Computed values

SnCO4 (P4/nbm, no. 125)
functional: PBE
heat of formation: -0.9 eV per atom

CrPt3Si4 (R3)
functional: r²SCAN
remark: doubtful: it includes the strain energy of another functional's geometry
heat of formation: -0.3 eV per atom

ordered SnS0.5Se0.5 (R-3m, no. 166)
functional: PBEsol
heat of formation: -0.5 eV per atom

NbZrC2 (P4/mmm, no. 123)
functional: PBEsol
heat of formation: -0.8 eV per atom

AuPtTi2 (P4/mmm, no. 123)
functional: PBE
heat of formation: -0.6 eV per atom

PtFe3SiS2 (R-3m)
functional: PET-OMat-S (machine-learned potential)
remark: doubtful: it relaxed to a cell whose proportions differ from the given one's by over 8%
heat of formation: -0.1 eV per atom

ordered GeSe0.75Te0.25 (Pm, no. 6)
functional: r2SCAN+rVV10
heat of formation: -0.1 eV per atom

Cd2AsCl (R3m, no. 160)
functional: SevenNet-l3i5+D3(BJ) (machine-learned potential)
heat of formation: -0.4 eV per atom

HfSi2C2Sn (P3m1, no. 156)
functional: r²SCAN
remark: doubtful: it includes the strain energy of another functional's geometry
heat of formation: 0.4 eV per atom

CdHg3I8 (P-42m)
functional: r2SCAN+D3(BJ)
remark: doubtful: it includes the strain energy of another functional's geometry
heat of formation: -0.7 eV per atom

B4N3P (P-6m2, no. 187)
functional: r2SCAN+D3(BJ)
remark: doubtful
heat of formation: -0.4 eV per atom

Ni2BaAsSb (I4mm, no. 107)
functional: r²SCAN
remark: doubtful: it includes the strain energy of another functional's geometry
heat of formation: -0.6 eV per atom

Zn2InAl3O8 (Cm)
functional: PBEsol
remark: doubtful: it includes the strain energy of another functional's geometry
heat of formation: -2.3 eV per atom

Nb2Ta2CN3 (I4/mmm, no. 139)
functional: r²SCAN
heat of formation: -1.0 eV per atom

NaCl-type zirconium monosulfide
functional: LDA
remark: doubtful: it includes the strain energy of another functional's geometry
heat of formation: -1.7 eV per atom

SnZr2O3 (P-6m2, no. 187)
functional: MACE-MPA-0 (machine-learned potential)
remark: doubtful: it relaxed to a cell whose proportions differ from the given one's by over 8%
heat of formation: -2.1 eV per atom